First-principles data

crystal, symmetry, case, experiment, method, remark, result
Zr2SiN, R-3m, -, -, LDA, -, formation enthalpy -1.34 eV atom⁻¹
rhombohedral ordered Cd0.2Zn0.8S0.6Te0.4, "R3m, rhombohedral", at 4 GPa, -, HSE06, -, computed lowest direct bandgap 1.355 eV
monoclinic PbBiO2F, "P21/m, monoclinic", +0.75% [001] uniaxial strain, -, PBEsol, without LO-TO splitting, maximum zone-center phonon frequency (no LO-TO splitting) 467 cm-1
rhombohedral ordered Mg0.2Cd0.2Zn0.6S, "R3m, rhombohedral", -, -, MACE-MPA-0 (machine-learned potential), -, volume per atom 22.0 Å³/atom
BeO, Pm-3n, -, BeO (P63mc): band gap 10.6 eV, M11-L, -, computed band gap Eg 5.14 eV
tetragonal CaPt3B, "P4mm, tetragonal", -, -, r2SCAN, -, ρλ along the c-axis 12.58 10⁻¹⁶ Ω m²
tetragonal ScPtRh2, "P4/mmm, tetragonal", at 10 GPa, -, PBEsol, without LO-TO splitting, maximum zone-center phonon frequency (no LO-TO splitting) 269 cm-1
tetragonal CuNiZn2, "P4/mmm, tetragonal", -, -, PBEsol, -, formation enthalpy -0.18 eV atom⁻¹
tetragonal ordered RhIn0.2Al0.8, "P4/mmm, tetragonal", -, -, HSE06, -, computed band gap Eg 0.00 eV
orthorhombic KCaBr3 (potassium calcium bromide), "Cmcm, orthorhombic", -, -, HSE06, -, wavenumber of the lowest-lying optical phonon at the Brillouin zone centre (negative if imaginary) 37.00 cm-1
monoclinic WTlOIBr3, "Cm, monoclinic", -, -, rVV10, -, K0 33 GPa
trigonal CaSn2Se3, "P-3m1, trigonal", -, -, HSE06, -, computed band gap Eg 0.63 eV